{"compound": "CeRbCl4", "space_group": "Pnma, No. 62", "method": "r2SCAN+U", "magnetization [T]": 0.070}
{"compound": "Zn4Eu8Ba5O21", "space_group": "I4/m, No. 87", "method": "r2SCAN meta-GGA", "magnetization [T]": 0.99}
{"compound": "BaHfRuO6", "space_group": "P312", "method": "r2SCAN meta-GGA", "magnetization [T]": 0.17}
{"compound": "Li7NpS6", "space_group": "R3", "method": "r2SCAN meta-GGA", "magnetization [T]": 0.090}
{"compound": "Ga2AuLa5", "space_group": "I4/mcm, No. 140", "method": "r2SCAN meta-GGA", "magnetization [T]": 0.041, "DOS spin polarization at E_F [%]": -14}
{"compound": "Ca2LaIrO6", "space_group": "P21/c", "method": "r2SCAN meta-GGA", "magnetization [T]": 0.17, "DOS spin polarization at E_F [%]": -100}
{"compound": "Ga2Ni5Sb", "space_group": "I4/mmm, No. 139", "method": "r2SCAN meta-GGA", "magnetization [T]": 0.051, "DOS spin polarization at E_F [%]": -1}
{"compound": "C15 CaNi2", "space_group": "Fd-3m", "method": "r2SCAN meta-GGA", "magnetization [T]": 0.10, "DOS spin polarization at E_F [%]": -16}